Calculated properties

We ran DFT-PBEsol on neutral antisite Ti on the Ta sublattice in TiTaSi₄ (F222) (36-atom supercell) and found that its density of states within about 0.4 eV of the Fermi level is 0.278 states/eV per atom.
When a Ge atom occupying a Ga lattice site (site 1 of 2) in ordered Ga₀.₈Al₀.₂Bi (Cm) (on 1 of 12 sublattice sites) is calculated with DFT-r2SCAN, the density of states within about 0.4 eV of the Fermi level is 0.117 states/eV per atom.
When Ge₃C (P6₃mc) is calculated with DFT-r2SCAN (remark: doubtful), the density of states within about 0.4 eV of the Fermi level is 0.152 states/eV per atom.
When a F atom occupying an O lattice site (4-fold site) in Sr₂RuHfO₆ (I4/m) (F doping level: 8.33%) is calculated with DFT-PBE (remark: doubtful: the average over energy may be far from the value at the Fermi level itself, and can even change the other way), the density of states within about 0.4 eV of the Fermi level is 0.327 states/eV per atom and the spin polarisation near the Fermi level is -74.69 %.
We ran PBE+D3(BJ) on a Sn atom occupying a Ti lattice site in TiPBr (Pmmn) (on 1 of 8 sublattice sites) (remark: doubtful: the average over energy may be far from the value at the Fermi level itself, and can even change the other way) and found that its density of states within about 0.4 eV of the Fermi level is 0.298 states/eV per atom.
When a neutral Si vacancy (site 2 of 2) in TiNiSi2 (P4/mmm) (32-atom cell) is calculated with DFT (LDA), the density of states within about 0.4 eV of the Fermi level is 0.542 states/eV per atom.
When Bi substituting for Se (next to 1 Mo and 2 W) in TaW2MoSe8 (Pmm2) (1 in 16) is calculated with DFT-PBE (remark: doubtful), the density of states within about 0.4 eV of the Fermi level is 0.395 states/eV per atom.
When fcc lithium is calculated with DFT-PBEsol, the density of states within about 0.4 eV of the Fermi level is 0.474 states/eV per atom.
We ran vdW-DF-cx on TaNb3N4 (C2) and found that its density of states within about 0.4 eV of the Fermi level is 0.105 states/eV per atom.
We ran DFT-PBEsol on a Sc atom occupying a Sr lattice site in SrCuSb (P6₃/mmc) (Sc doping level: 25%) and found that its density of states within about 0.4 eV of the Fermi level is 0.325 states/eV per atom.
We ran DFT-r2SCAN on Sc₅Ta₅Ge₆ (Pm) and found that its density of states within about 0.4 eV of the Fermi level is 0.572 states/eV per atom.
We ran DFT-r2SCAN on a neutral C vacancy defect in ordered Ta₀.₅Nb₀.₅C (R3̄m) (28-atom supercell) and found that its density of states within about 0.4 eV of the Fermi level is 0.346 states/eV per atom.